DFT results

DD-RSH-CAM gives Nb on Ge's site in Ge4SeS3 (space group P-1) (an ordered alloy, on the 2i site with 3 S neighbours at a mean 2.44 Å) a distance from the Nb atom to its nearest neighbour, S (charge -1) of 2.51 Å and a displacement of the Nb atom from the lattice site (charge -1) of 0.80 Å.